Simulation summary

Formula; Symmetry; Case; Theory; Remark; Result; lab value
titanium gallium sulfide (Ti4GaS8); No. 216; -; MS0; -; density of states N(E) averaged over approximately EF ± 0.4 eV 0.617 states/eV per atom; -
BiSbSeTe2; R3m; -; vdW-DF-cx; doubtful: the gap is so narrow that the bands may be inverted; hole conductivity effective mass (directional harmonic mean) 0.233 m₀; -
Ti5C4N; No. 71; -; DFT-PBEsol; -; density of states N(E) averaged over approximately EF ± 0.2 eV 0.205 states/eV per atom; -
La5SbBi4; No. 87; +2% uniaxial strain parallel to [001]; BEEF-vdW; -; density of states N(E) averaged over approximately EF ± 0.2 eV 0.111 states/eV per atom; -
nickel iron oxide (NiFe3O6); No. 65; -4.5% uniaxial strain parallel to [001]; hybrid DFT (HSE06); doubtful: the k-mesh, or the interpolation on it, may be too coarse; net magnetic moment μ 0.5 μB/atom; -
Fe-Ir compound Fe3Ir5; No. 10; -; hybrid DFT (HSE06); -; calculated bandgap 0.0 eV; -
Al3N2P; No. 36; -; PET-OMAD-S (machine-learned potential); -; formation energy -1.1 eV/atom; -
Sr2FeNbO6; C2/m; +2.4% uniaxial strain along [010], other dimensions held; MS-PBEl; not the ground state; net magnetic moment μ 0.2 μB/atom; -
YNi2Ge2; P4/nmm; -; SOGGA11; -; density of states N(E) averaged over approximately EF ± 0.2 eV 0.635 states/eV per atom; -
Ag3TaSSe3; R3m; +1% biaxial strain in the (11-20) plane; DFT (r2SCAN); -; average volume per atom 30 Å3/atom; -
lead mercury zinc selenide (PbHgZn2Se4); No. 156; -; hybrid DFT (HSE06); -; average electron effective mass 0.61 m₀; -
Nb2W2CN2; P1; -; DFT (r2SCAN); -; formation energy -0.5 eV/atom; -
nickel titanium oxide (NiTiO3); No. 155; biaxial ε∥ = -4.5%, (0001) plane; DFT (r2SCAN); not the ground state; "largest on-site spin moment 1.600 μ_B; E_strained − E_unstrained 46.62 meV/atom; mean in-plane stress σ∥ (positive = tensile) -16.73 GPa"; unstrained NiTiO3 (trigonal, R-3): ordered moment 2.2 μB (for Ni, 4.2 K)
Cr-Rh-Ru compound CrRh6Ru; No. 123; -; AM05; doubtful: it includes the strain energy of another functional's geometry; formation energy 0.0 eV/atom; -
copper magnesium germanide (Cu6MgGe); No. 123; -; DFT-PBEsol; -; average volume per atom 12 Å3/atom; -
NbZnNO; No. 129; -; PBEsol+DMFT; -; "largest long-lived d-shell local moment in the paramagnetic state 0.053 μ_B; max. instantaneous d moment 1.482 μ_B; effective mass enhancement 1.073"; -